Relaxed structures from a DFT study of a C vacancy near the interface of SiO2 on 4H-SiC(1-100)

They can include metastable forms and reference structures, such as a clean host or a free molecule. Learned potentials proposed many of the starting structures, and made any amorphous part.

A periodic cell (C79H4O69Si112), relaxed in r2SCAN:
264
Lattice="12.3112 0 0 0 10.0772 0 -0.1149 0.7693 25.09" pbc="T T T"
Si 7.651 5.17 0.187
Si 4.546 5.28 0.177
C 7.766 7.087 0.219
C 1.515 7.19 0.246
C 4.631 7.202 0.164
H 3.049 10.038 0.18
Si 10.786 5.084 0.277
Si 1.502 5.307 0.319
C 10.753 7.05 0.389
Si 9.813 2.79 0.585
Si 12.297 2.692 1.089
Si 3.028 2.792 1.126
C 9.143 4.529 1.072
C 6.103 4.564 1.075
Si 3.067 7.767 1.136
Si 6.181 7.77 1.071
Si 6.036 2.717 1.181
C 0.037 4.579 1.177
C 3.062 4.684 1.187
Si 9.23 7.76 1.216
Si 12.291 7.758 1.188
C 3.057 9.636 1.203
C 12.256 9.629 1.207
C 6.187 9.675 1.185
C 9.192 9.689 1.255
Si 1.506 0.215 2.042
Si 4.59 0.204 2.039
C 1.549 2.104 2.022
C 4.548 2.103 2.032
Si 7.661 0.141 2.133
Si 10.758 0.191 2.122
C 10.811 2.049 2.052
O 7.379 1.977 2.23
Si 6.109 5.216 2.883
Si 9.185 5.167 2.853
Si 12.295 5.208 2.932
Si 3.045 5.252 2.95
C 3.058 7.141 2.925
C 6.149 7.113 2.866
C 9.206 7.083 2.956
C 12.291 7.106 2.954
Si 1.506 2.708 3.799
Si 4.553 2.714 3.822
Si 10.743 2.697 3.771
C 7.644 4.548 3.767
C 1.515 4.597 3.843
C 4.586 4.601 3.814
C 10.728 4.58 3.788
Si 4.599 7.747 3.794
Si 7.672 7.715 3.814
Si 10.75 7.717 3.839
Si 1.512 7.751 3.827
C 1.506 9.639 3.825
C 4.594 9.637 3.815
Si 7.626 2.693 3.872
C 7.661 9.626 3.87
C 10.744 9.605 3.87
Si 3.04 0.184 4.707
Si 6.11 0.175 4.731
Si 9.216 0.167 4.736
Si 12.283 0.181 4.726
C 3.034 2.079 4.709
C 6.099 2.071 4.705
C 9.184 2.064 4.667
C 12.27 2.078 4.697
Si 1.502 5.221 5.613
Si 4.582 5.223 5.591
Si 7.66 5.202 5.575
Si 10.734 5.211 5.574
C 1.511 7.117 5.612
C 4.594 7.118 5.58
C 7.663 7.1 5.587
C 10.744 7.101 5.612
Si 3.032 2.701 6.478
Si 6.115 2.699 6.476
Si 9.199 2.697 6.473
Si 12.269 2.701 6.469
C 3.048 4.591 6.501
C 6.118 4.584 6.465
C 9.201 4.581 6.47
C 12.262 4.589 6.49
Si 3.052 7.737 6.489
Si 6.129 7.731 6.479
Si 9.208 7.728 6.489
Si 12.277 7.733 6.503
C 3.043 9.626 6.486
C 6.126 9.62 6.493
C 9.207 9.621 6.505
C 12.279 9.622 6.502
C 4.58 2.07 7.335
C 1.486 2.074 7.359
C 7.66 2.07 7.351
C 10.739 2.079 7.381
Si 1.5 10.256 7.381
Si 4.581 10.251 7.365
Si 7.668 10.253 7.378
Si 10.748 10.256 7.396
Si 6.119 5.217 8.237
C 6.14 7.108 8.249
Si 3.048 5.217 8.286
Si 9.204 5.218 8.257
Si 12.255 5.218 8.276
C 3.057 7.112 8.276
C 9.205 7.112 8.268
C 12.269 7.111 8.291
Si 1.478 2.692 9.129
Si 4.586 2.698 9.088
Si 7.66 2.699 9.124
C 7.652 4.587 9.097
Si 4.616 7.725 9.149
C 4.591 9.609 9.13
Si 10.743 2.706 9.179
C 1.482 4.582 9.152
C 4.603 4.587 9.171
C 10.721 4.597 9.207
Si 1.508 7.736 9.159
Si 7.671 7.74 9.156
Si 10.726 7.74 9.186
C 1.496 9.623 9.161
C 7.675 9.625 9.15
C 10.75 9.63 9.177
C 3.044 2.041 9.918
C 6.106 2.063 9.963
C 9.191 2.072 10.023
Si 3.054 10.22 10.016
Si 6.124 10.256 10.002
C -0.025 2.091 10.107
Si -0.03 10.264 10.088
Si 9.212 10.265 10.052
Si 7.643 5.228 10.847
Si 1.477 5.229 10.921
C 1.513 7.12 10.938
C 4.659 7.107 10.936
C 7.676 7.126 10.942
Si 4.643 5.214 10.986
Si 10.713 5.25 11.018
C 10.706 7.144 10.996
Si 3.029 2.694 11.616
Si 6.063 2.67 11.717
C 3.027 4.582 11.748
Si 9.205 2.679 11.796
C 9.117 4.555 11.776
Si 3.104 7.691 11.782
Si -0.036 7.758 11.815
Si 6.169 7.795 11.839
C 3.068 9.562 11.8
C 6.133 9.669 11.769
C 9.216 9.687 11.843
Si -0.023 2.748 11.929
C 6.202 4.543 11.861
C -0.052 4.643 11.931
Si 9.17 7.809 11.882
C -0.026 9.62 11.886
C 4.51 2.083 12.594
C 7.599 2.111 12.635
C 1.605 2.043 12.651
C 10.728 2.082 12.72
Si 1.561 10.216 12.692
Si 4.586 10.27 12.659
Si 7.644 10.323 12.679
Si 10.756 10.286 12.798
O 8.695 4.939 13.148
O 3.276 6.92 13.237
O 12.232 7.099 13.318
Si 7.151 4.444 13.527
Si 2.983 5.328 13.456
O 6.378 7.49 13.469
O 8.968 7.557 13.517
Si 0.073 5.501 13.62
H 10.659 2.475 13.744
O 7.306 2.831 13.889
O 2.117 2.515 13.953
Si 3.761 2.768 14.129
H 4.62 9.814 14.064
O 1.555 5.239 14.199
O 1.713 9.709 14.222
O 7.605 9.716 14.196
O 4 4.396 14.327
Si 7.65 8.087 14.346
O 10.817 9.824 14.371
O 11.374 5.084 14.808
O 6.646 5.122 14.868
O 4.202 2.073 15.493
O 2.788 7.74 15.743
Si 1.753 8.996 15.668
O 7.643 7.815 15.941
Si 11.182 9.411 15.901
O 0.229 8.517 15.969
Si 11.329 4.687 16.377
Si 6.108 5.164 16.389
O 11.011 3.101 16.47
O 5.073 6.413 16.459
O 9.949 8.676 16.609
O 2.275 10.103 16.745
O 11.514 0.62 16.805
Si 3.983 7.529 16.834
Si 4.195 2.841 16.92
O 5.486 3.785 16.963
O 2.952 3.864 17.081
O 0.447 4.936 17.14
O 10.121 5.468 17.095
O 4.618 9.03 17.097
Si 8.499 8.359 17.249
O 7.419 5.273 17.278
Si 11.696 2.038 17.48
O 0.937 2.429 17.715
Si 3.579 10.155 17.721
Si 1.534 3.933 17.836
O 4.166 1.577 17.939
Si 8.797 5.544 18.024
O 7.777 9.653 17.966
O 3.244 7.105 18.219
O 8.667 7.153 18.356
O 11.037 2.146 18.944
O 8.899 4.378 19.164
O 3.167 9.601 19.189
O 1.825 4.339 19.371
Si 8.027 10.216 19.504
Si 3.322 8.022 19.557
O 9.598 9.791 19.622
O 7.907 1.8 19.797
O 4.809 7.794 20.136
Si 8.576 3.265 20.333
O 11.682 8.161 20.396
Si 11.295 2.171 20.546
O 2.077 7.614 20.474
O 7.013 9.33 20.47
Si 10.667 9.391 20.767
Si 1.227 4.34 20.874
O 0.228 3.078 21.017
O 11.541 0.653 21.06
O 9.924 2.815 21.115
O 0.396 5.73 21.059
Si 0.61 7.337 21.089
Si 6.104 8.082 21.055
O 6.915 6.682 21.224
O 7.803 4.203 21.452
O 2.465 4.154 21.941
O 9.656 9.042 21.97
Si 7.794 5.681 22.163
O 9.212 6.494 22.365
O 5.485 8.357 22.518
O 0.653 7.858 22.603
Si 9.354 7.957 23.098
O 2.956 9.015 23.144
Si 2.775 4.514 23.49
Si 4.499 8.951 23.624
O 7.292 5.483 23.709
Si 1.42 8.786 23.658
O 0.733 10.27 23.663
O 4.125 5.436 23.75
O 5.046 10.511 23.752
O 7.731 1.079 23.933
O 1.493 5.42 23.914
H 10.825 5.719 23.913
O 7.96 8.298 23.919
O 10.491 1.041 23.997
O 10.623 8.211 24.077
Si 12.027 1.05 24.586
Si 6.232 1.138 24.588
O 2.936 3.271 24.567
Si 9.103 1.427 24.781
O 0.138 2.616 24.751
O 6.044 2.754 24.833

A periodic cell (C79H4O69Si112), relaxed in r2SCAN:
264
Lattice="12.3112 0 0 0 10.0772 0 -0.1149 0.7693 25.09" pbc="T T T"
C 4.614 7.181 0.147
Si 7.626 5.151 0.158
Si 4.528 5.262 0.165
C 7.761 7.063 0.205
C 1.494 7.176 0.235
H 3.039 10.023 0.169
Si 10.763 5.113 0.316
Si 1.485 5.285 0.311
C 10.735 7.021 0.367
Si 9.25 2.563 1.028
C 9.145 4.434 1.044
C 6.092 4.546 1.039
Si 6.04 2.693 1.082
Si 3.032 2.778 1.119
Si 3.059 7.752 1.132
Si 6.164 7.757 1.058
C 6.172 9.662 1.143
Si 0.003 2.654 1.169
C 12.304 4.531 1.171
C 3.042 4.668 1.181
Si 9.215 7.742 1.204
Si 12.285 7.744 1.185
C 3.05 9.623 1.192
C 12.238 9.627 1.19
C 9.198 9.653 1.208
O 7.601 1.955 1.758
Si 4.591 0.188 2.032
C 1.542 2.079 2.039
C 4.577 2.088 2.007
Si 7.659 0.131 2.076
Si 1.506 0.184 2.05
Si 10.744 0.16 2.124
C 10.731 2.053 2.055
C 6.145 7.117 2.845
Si 6.12 5.217 2.864
Si 9.18 5.172 2.873
C 3.056 7.129 2.914
C 9.216 7.084 2.934
C 12.293 7.091 2.939
Si 3.051 5.243 2.952
Si 12.287 5.192 2.951
C 7.649 4.647 3.735
Si 1.52 2.703 3.832
Si 4.578 2.708 3.81
Si 10.745 2.696 3.826
C 1.516 4.59 3.839
C 4.597 4.598 3.801
C 10.725 4.578 3.8
Si 1.518 7.738 3.83
Si 4.601 7.744 3.788
Si 7.67 7.711 3.817
Si 10.755 7.711 3.839
C 1.506 9.627 3.822
C 4.595 9.627 3.8
C 7.67 9.65 3.83
C 10.748 9.597 3.862
Si 7.669 2.93 4.423
Si 3.052 0.182 4.706
Si 6.117 0.181 4.714
Si 9.219 0.173 4.739
Si 12.287 0.177 4.733
C 6.069 2.044 4.683
C 9.265 2.042 4.719
C 3.051 2.077 4.7
C 12.285 2.075 4.702
Si 7.665 5.143 5.593
Si 1.509 5.22 5.622
Si 4.588 5.233 5.596
Si 10.74 5.224 5.604
C 1.514 7.117 5.608
C 4.598 7.127 5.569
C 7.671 7.108 5.59
C 10.75 7.112 5.607
Si 3.057 2.704 6.483
Si 6.174 2.736 6.454
Si 9.174 2.734 6.49
Si 12.268 2.704 6.491
C 3.052 4.595 6.494
C 6.092 4.62 6.488
C 9.238 4.619 6.508
C 12.273 4.593 6.494
Si -0.031 7.741 6.506
Si 3.062 7.743 6.486
Si 6.144 7.738 6.476
Si 9.202 7.735 6.493
C -0.028 9.63 6.503
C 3.051 9.632 6.482
C 6.134 9.628 6.481
C 9.214 9.626 6.504
C 4.602 2.086 7.335
C 1.499 2.08 7.359
C 7.668 2.061 7.39
C 10.748 2.094 7.409
Si 1.509 10.265 7.381
Si 4.597 10.272 7.36
Si 7.674 10.26 7.385
Si 10.749 10.277 7.402
Si 6.117 5.234 8.246
Si 3.058 5.222 8.286
Si 9.219 5.236 8.276
Si 12.26 5.224 8.285
C -0.038 7.118 8.29
C 3.064 7.118 8.272
C 6.147 7.123 8.254
C 9.211 7.127 8.277
Si 1.488 2.698 9.133
Si 4.597 2.705 9.086
Si 7.666 2.705 9.139
C 7.657 4.597 9.106
Si 4.625 7.736 9.148
C 4.598 9.619 9.127
Si 10.753 2.714 9.194
C 1.491 4.589 9.153
C 4.607 4.595 9.182
C 10.732 4.606 9.226
Si 1.515 7.743 9.157
Si 7.677 7.749 9.164
Si 10.73 7.751 9.19
C 1.503 9.63 9.16
C 7.681 9.629 9.157
C 10.756 9.639 9.181
C 3.052 2.049 9.923
C 6.109 2.072 9.975
C 9.2 2.081 10.039
Si 3.062 10.23 10.014
Si 6.13 10.266 10.004
C -0.011 2.1 10.12
Si -0.023 10.274 10.089
Si 9.217 10.276 10.056
Si 1.484 5.235 10.923
Si 7.648 5.234 10.855
C 1.519 7.127 10.937
C 4.663 7.114 10.937
C 7.681 7.132 10.949
Si 4.647 5.219 10.991
Si 10.72 5.258 11.03
C 10.713 7.152 11.002
Si 3.036 2.7 11.62
Si 6.066 2.677 11.725
Si 9.211 2.688 11.809
C 3.032 4.588 11.756
C 9.122 4.564 11.79
Si 3.11 7.698 11.782
Si -0.029 7.766 11.816
Si 6.173 7.801 11.839
C 3.073 9.569 11.801
C 6.138 9.675 11.773
C 9.22 9.694 11.848
Si -0.013 2.756 11.937
C 6.206 4.551 11.87
C -0.043 4.651 11.938
Si 9.176 7.817 11.885
C -0.02 9.628 11.887
C 4.514 2.089 12.602
C 7.603 2.118 12.646
C 1.612 2.051 12.659
C 10.737 2.089 12.73
Si 1.566 10.224 12.69
Si 4.59 10.276 12.661
Si 7.648 10.329 12.684
Si 10.761 10.293 12.796
O 8.698 4.944 13.164
O 3.278 6.926 13.239
O 12.246 7.109 13.322
Si 7.153 4.448 13.533
Si 2.987 5.334 13.461
O 6.379 7.492 13.471
O 8.973 7.561 13.52
Si 0.084 5.509 13.62
H 10.671 2.477 13.756
O 7.306 2.836 13.901
O 2.121 2.518 13.964
Si 3.764 2.772 14.133
H 4.621 9.818 14.066
O 1.562 5.247 14.211
O 1.711 9.719 14.224
O 7.608 9.718 14.201
O 4.003 4.401 14.338
Si 7.652 8.088 14.342
O 10.818 9.826 14.371
O 11.376 5.094 14.803
O 6.648 5.124 14.879
O 4.201 2.074 15.5
O 2.785 7.746 15.739
Si 1.749 9.001 15.664
O 7.643 7.808 15.939
Si 11.18 9.411 15.897
O 0.228 8.518 15.973
Si 11.323 4.69 16.365
Si 6.099 5.164 16.393
O 11.006 3.103 16.46
O 5.065 6.414 16.466
O 9.948 8.678 16.612
O 11.507 0.618 16.808
Si 3.974 7.53 16.831
O 2.268 10.104 16.751
Si 4.189 2.841 16.924
O 5.478 3.788 16.975
O 2.945 3.864 17.087
O 0.436 4.939 17.139
O 10.111 5.465 17.085
O 4.611 9.029 17.108
Si 8.497 8.353 17.242
O 7.403 5.277 17.296
Si 11.687 2.04 17.471
O 0.925 2.431 17.721
Si 3.572 10.156 17.724
Si 1.523 3.936 17.83
O 4.157 1.578 17.947
Si 8.792 5.544 18.018
O 7.764 9.643 17.961
O 3.223 7.105 18.212
O 8.67 7.153 18.357
O 11.02 2.15 18.934
O 8.902 4.374 19.159
O 3.159 9.599 19.195
O 1.804 4.347 19.368
Si 3.313 8.019 19.548
Si 8.011 10.211 19.492
O 9.584 9.795 19.618
O 7.89 1.795 19.782
O 4.807 7.781 20.116
Si 8.565 3.254 20.313
O 11.677 8.16 20.367
Si 11.278 2.167 20.532
O 2.078 7.608 20.482
O 7.002 9.329 20.472
Si 10.664 9.388 20.745
Si 1.203 4.343 20.865
O 11.535 0.649 21.048
O 0.2 3.085 21.016
Si 6.096 8.069 21.038
O 9.904 2.796 21.111
O 0.381 5.737 21.067
Si 0.602 7.344 21.077
O 6.933 6.681 21.197
O 7.791 4.188 21.437
O 2.437 4.141 21.934
O 9.661 9.025 21.957
Si 7.791 5.666 22.137
O 9.218 6.465 22.365
O 5.467 8.3 22.507
O 0.617 7.893 22.586
Si 9.349 7.938 23.073
O 2.932 8.997 23.131
Si 2.74 4.499 23.481
Si 1.399 8.796 23.65
Si 4.478 8.912 23.602
O 4.092 5.413 23.742
O 7.281 5.47 23.681
O 0.734 10.303 23.677
O 5.022 10.469 23.701
O 10.473 1.044 23.938
O 7.697 1.08 23.906
O 1.458 5.412 23.901
O 7.968 8.286 23.909
H 10.754 5.508 23.985
O 10.628 8.163 24.053
Si 6.179 1.131 24.539
Si 11.993 1.064 24.579
O 2.867 3.253 24.561
Si 9.087 1.37 24.725
O 5.91 2.742 24.709
O -0.045 2.678 24.773

A periodic cell (C79H4O69Si112), relaxed in r2SCAN:
264
Lattice="12.3112 0 0 0 10.0772 0 -0.1149 0.7693 25.09" pbc="T T T"
O 8.894 2.089 0.071
C 4.579 7.118 0.142
Si 7.64 5.128 0.207
Si 4.533 5.201 0.177
C 7.741 7.049 0.214
C 1.458 7.169 0.243
H 3.003 10.001 0.163
Si 1.474 5.282 0.313
Si 10.74 5.153 0.371
C 10.717 7.055 0.388
Si 6.129 7.716 1.038
Si 6.043 2.523 1.092
Si 2.998 2.757 1.121
C 6.114 4.471 1.073
Si 3.034 7.727 1.122
C 6.077 9.579 1.11
Si 12.296 2.658 1.178
C 12.299 4.542 1.185
C 3.031 4.647 1.187
C 9.163 4.585 1.183
Si 9.182 7.774 1.218
Si 12.262 7.763 1.197
C 2.999 9.596 1.185
C 12.194 9.641 1.202
C 9.133 9.684 1.228
Si 9.166 2.774 1.554
Si 1.472 0.185 2.043
Si 4.54 0.159 2.011
Si 7.513 0.209 2.036
C 1.521 2.077 2.045
C 4.503 2.054 1.999
Si 10.699 0.195 2.127
C 10.794 2.077 2.127
C 6.153 7.096 2.844
Si 3.058 5.238 2.948
Si 6.135 5.188 2.883
Si 9.2 5.266 2.946
C 3.056 7.126 2.916
Si 12.296 5.207 2.961
C 9.22 7.145 2.969
C 12.29 7.108 2.955
Si 7.866 2.765 3.729
Si 1.544 2.704 3.827
Si 4.608 2.701 3.776
C 1.527 4.594 3.848
C 4.601 4.59 3.8
C 7.675 4.641 3.823
C 10.748 4.602 3.837
Si 1.521 7.746 3.829
Si 4.609 7.74 3.778
Si 7.665 7.756 3.802
C 1.504 9.633 3.825
C 4.597 9.63 3.799
C 7.657 9.664 3.821
Si 10.802 2.707 3.882
Si 10.76 7.749 3.855
C 10.744 9.63 3.874
C 6.212 2.101 4.585
Si -0.017 0.19 4.737
Si 3.058 0.182 4.698
Si 6.134 0.21 4.687
Si 9.21 0.197 4.736
C 0.021 2.086 4.742
C 3.084 2.079 4.699
C 9.275 2.083 4.77
Si 1.522 5.229 5.622
Si 4.606 5.226 5.579
Si 7.677 5.247 5.595
Si 10.757 5.235 5.614
C 1.523 7.123 5.613
C 4.61 7.124 5.569
C 7.679 7.144 5.589
C 10.76 7.125 5.623
Si 6.177 2.716 6.407
Si -0.005 2.713 6.508
Si 3.07 2.709 6.468
Si 9.239 2.717 6.517
C -0.023 4.603 6.511
C 3.071 4.599 6.495
C 6.141 4.601 6.46
C 9.222 4.609 6.495
Si -0.017 7.748 6.513
Si 3.072 7.745 6.483
Si 6.144 7.76 6.468
Si 9.219 7.756 6.497
C -0.017 9.636 6.509
C 3.059 9.634 6.48
C 9.221 9.64 6.505
C 6.141 9.651 6.468
C 4.63 2.087 7.298
Si 4.605 10.269 7.348
C 1.528 2.085 7.37
C 7.685 2.09 7.352
C 10.778 2.098 7.42
Si 1.523 10.267 7.382
Si 7.682 10.274 7.37
Si 10.763 10.275 7.403
Si 6.138 5.231 8.232
C 6.157 7.126 8.24
Si -0.033 5.232 8.294
Si 3.07 5.227 8.284
Si 9.224 5.238 8.274
C -0.024 7.125 8.298
C 3.075 7.122 8.272
C 9.223 7.13 8.274
Si 1.51 2.703 9.137
Si 4.621 2.711 9.066
Si 7.678 2.716 9.123
C 7.67 4.603 9.103
Si 4.635 7.739 9.142
C 4.611 9.624 9.119
C 7.691 9.641 9.145
Si 10.772 2.721 9.203
C 1.507 4.593 9.158
C 4.625 4.599 9.166
C 10.743 4.613 9.223
Si 1.528 7.748 9.161
Si 7.687 7.756 9.154
Si 10.743 7.756 9.192
C 1.516 9.635 9.162
C 10.768 9.644 9.182
C 3.08 2.053 9.911
C 6.127 2.076 9.961
C 9.21 2.087 10.029
Si 3.077 10.233 10.012
Si 6.142 10.27 9.997
C 0.006 2.104 10.12
Si -0.009 10.277 10.091
Si 9.227 10.28 10.052
Si 1.499 5.24 10.926
Si 7.66 5.241 10.851
C 1.532 7.13 10.94
C 4.677 7.118 10.929
C 7.692 7.139 10.94
Si 4.662 5.224 10.982
Si 10.732 5.264 11.03
C 10.724 7.156 11.003
Si 3.056 2.703 11.613
Si 6.081 2.681 11.716
Si 9.222 2.691 11.803
C 3.05 4.591 11.75
C 9.133 4.568 11.785
Si 3.125 7.701 11.781
Si -0.017 7.768 11.819
Si 6.185 7.806 11.834
C 3.087 9.572 11.799
C 6.15 9.679 11.765
C 9.23 9.699 11.842
Si 0.001 2.759 11.937
C 6.219 4.554 11.862
C -0.031 4.654 11.938
Si 9.186 7.822 11.882
C -0.008 9.631 11.888
C 4.532 2.092 12.595
C 7.615 2.12 12.638
C 1.628 2.053 12.65
C 10.748 2.091 12.724
Si 1.58 10.225 12.692
Si 4.605 10.279 12.658
Si 7.659 10.331 12.68
Si 10.771 10.294 12.796
O 8.705 4.948 13.158
O 3.299 6.926 13.235
O -0.056 7.11 13.322
Si 7.161 4.452 13.53
Si 3.005 5.335 13.458
O 6.389 7.495 13.463
O 8.981 7.565 13.515
Si 0.095 5.511 13.624
H 10.678 2.48 13.75
O 7.315 2.838 13.891
O 2.138 2.523 13.952
Si 3.781 2.773 14.13
H 4.639 9.822 14.062
O 1.577 5.249 14.203
O 1.723 9.721 14.226
O 7.616 9.72 14.196
O 4.018 4.401 14.333
Si 7.66 8.09 14.342
O 10.819 9.821 14.367
O 11.389 5.095 14.808
O 6.649 5.123 14.873
O 4.21 2.067 15.493
O 2.788 7.736 15.731
Si 1.753 8.993 15.665
O 7.647 7.806 15.936
Si 11.182 9.402 15.895
O 0.23 8.507 15.959
O 11.022 3.091 16.448
Si 11.332 4.679 16.37
Si 6.102 5.155 16.391
O 5.063 6.4 16.465
O 9.947 8.675 16.612
O 11.522 0.608 16.797
Si 3.972 7.517 16.831
O 2.27 10.087 16.76
Si 4.196 2.827 16.923
O 5.484 3.775 16.968
O 2.951 3.849 17.084
O 0.447 4.927 17.14
O 10.116 5.441 17.095
O 4.613 9.014 17.103
Si 8.498 8.342 17.249
O 7.411 5.269 17.284
Si 11.695 2.028 17.467
O 0.931 2.42 17.722
Si 3.578 10.139 17.731
Si 1.532 3.923 17.834
O 4.163 1.562 17.942
Si 8.793 5.524 18.025
O 7.755 9.622 17.973
O 3.212 7.095 18.207
O 8.675 7.135 18.355
O 11.017 2.13 18.924
O 8.883 4.35 19.162
O 3.177 9.58 19.203
O 1.817 4.333 19.369
Si 7.998 10.185 19.511
Si 3.316 7.995 19.554
O 9.573 9.774 19.624
O 7.876 1.769 19.798
O 4.813 7.735 20.105
Si 8.555 3.232 20.326
O 11.675 8.143 20.344
Si 11.275 2.146 20.524
O 2.075 7.596 20.486
O 6.992 9.291 20.485
Si 10.66 9.364 20.745
Si 1.2 4.326 20.863
O 0.198 3.066 20.997
O 11.533 10.705 21.038
O 9.904 2.773 21.103
O 0.378 5.72 21.055
Si 0.592 7.329 21.071
Si 6.091 8.023 21.051
O 6.938 6.645 21.227
O 7.794 4.164 21.456
O 2.424 4.122 21.939
O 9.668 8.996 21.961
Si 7.81 5.637 22.17
O 9.239 6.442 22.357
O 5.425 8.233 22.506
O 0.572 7.878 22.579
Si 9.356 7.909 23.081
O 2.879 8.944 23.128
Si 2.727 4.473 23.488
Si 4.428 8.847 23.593
O 7.335 5.448 23.725
Si 1.344 8.782 23.654
O 0.668 10.286 23.687
O 4.942 10.406 23.667
O 4.103 5.343 23.757
O 7.614 0.93 23.877
O 1.463 5.419 23.9
O 7.967 8.231 23.911
O 10.399 1.045 23.961
H 10.667 5.502 24.05
O 10.625 8.17 24.068
Si 6.102 1.058 24.509
Si 11.926 1.065 24.585
O 2.808 3.228 24.568
Si 8.974 1.286 24.711
O 5.795 2.66 24.663
O -0.092 2.676 24.784
